HSE06 + one-dimensional multiphonon theory run on α-quartz SiO2 (P3221), As on Si's site next to Zr on Si's site, net spin 1 μB at charge 0 and 0 μB at charge -1 (remark: one charge is never the lowest (negative U); from an extrapolated curve; other routes probably dominate; such values missed their lab check badly, and real capture can be far faster) finished: hole-capture cross section of the -1 charge state at 300 K, direct multiphonon process = 7.8e-20 cm², hole-capture cross section of the -1 charge state at 150 K, direct multiphonon process = 3.1e-20 cm², hole-capture cross section of the -1 charge state at 450 K, direct multiphonon process = 2.6e-19 cm², C_p (300 K, direct multiphonon capture, defect charge q = -1 before capture) = 4.5e-13 cm³/s, local Arrhenius activation energy of the cross-section for capturing a hole at charge -1, near 300 K = 0.06 eV
PBEsol run on bare Ir(111), band of the antisymmetric Pt-C stretch of CH3 bonded to Pt (2 modes per cell) at the reacting site after the step Pt(MeCp)Me3 → C9H15Pt* + H* (Pt(MeCp)Me3 dissociates at a C-H bond of the ring's methyl), 1.0 nm² cell (remark: the product may have lower forms) finished: average length of the stretching bonds = 2.043 Å
transition-state theory with Eckart tunneling on PBE0-D3(BJ)//ωB97X-D3(BJ) run on gas-phase ligand exchange Co(EtCp)2 + AlH3 → CoH(EtCp) + AlH2(EtCp) (remark: not checked against measurements; needs a change of spin, so may be far slower; another path, which needs no crossing of spins, may set the rate; overstated, as the saddle lies below the reactants) finished: log₁₀ of the high-pressure limiting rate coefficient in cm³ molecule⁻¹ s⁻¹ for the quartet channel at 100 °C = -14.9, log₁₀ of the high-pressure limiting rate coefficient in cm³ molecule⁻¹ s⁻¹ for the quartet channel at 200 °C = -12.9, log₁₀ of the high-pressure limiting rate coefficient in cm³ molecule⁻¹ s⁻¹ for the quartet channel at 300 °C = -12.1, log₁₀ of the high-pressure limiting rate coefficient in cm³ molecule⁻¹ s⁻¹ for the quartet channel at 400 °C = -12.2
HSE06 run on zinc-blende GaP (F-43m), Cu on Ga's site, charge -1, spin 1/2, about C1 symmetry, nucleus: Cu with 4 P at 2.29 to 2.30 Å, part of the defect and with the most spin (remark: transition-metal guests' couplings missed their lab check; much of the isotropic part may be the PAW potential's error; the orbital term is left out, and may be large) finished: copper-63 isotropic hyperfine parameter = -119 MHz
RPBE//rev-vdW-DF2 run on reaction dmap* → CH3N(CH3)CH2C(CH3)O* + H* on Al/Ni-terminated NiAl(110) precovered with 6.4 O per nm², 0.94 nm² cell, dmap: 1-dimethylamino-2-propoxide (remark: the surface itself rearranges; the layer rearranges into a higher form than its reference, and a lower one may exist; the barrier may be too high, as the path starts above the reactants' lowest state; the search may have missed a lower arrangement of the layer) finished: reverse barrier referenced to the products adsorbed separately = 0.27 eV
binary-encounter-Bethe (BEB) theory on G0W0 levels//ωB97X-D3(BJ) run on gaseous Ru(CNMe), name: (methyl isocyanide)ruthenium (remark: not checked against measurements) finished: total cross section for ionization by electron impact at 8 eV = 1.09 Å², total cross section for ionization by electron impact at 10 eV = 2.79 Å², total cross section for ionization by electron impact at 12 eV = 4.27 Å², total cross section for ionization by electron impact at 15 eV = 6.55 Å², total cross section for ionization by electron impact at 20 eV = 9.85 Å², total cross section for ionization by electron impact at 30 eV = 13.9 Å²
PBEsol run on Ni (nickel) (Fm-3m, no. 225), nickel-vacancy-assisted migration of nickel-site indium, path: the lowest for long-range travel (remark: the same calculation in RPBE missed its lab check) finished: pressure derivative of the migration barrier, dE_m/dP = 1.7 Å³, rate of change of the diffusion barrier with equibiaxial tensile strain in the (111) plane, lowest value over orientations = -47 meV/%, strain derivative of the migration barrier for biaxial strain in the (111) plane (tensile positive), maximum over orientations = -23 meV/%, min. dE_m/dε over orientations (uniaxial stress ∥ [100], tensile ε > 0) = -93 meV/%, (∂E_m/∂ε)_max over orientations, uniaxial stress along [100], tension positive = 52 meV/%
r2SCAN run on CdTe (cadmium telluride) (F-43m, no. 216), in biaxial tension in (110), equal strains in the plane, free along its normal (remark: past the first instability in r2SCAN) finished: out-of-plane strain at 12% biaxial strain = -6.7 %, out-of-plane strain at 14% biaxial strain = -7.0 %, out-of-plane strain at 16% biaxial strain = -7.0 %, out-of-plane strain at 18% biaxial strain = -6.8 %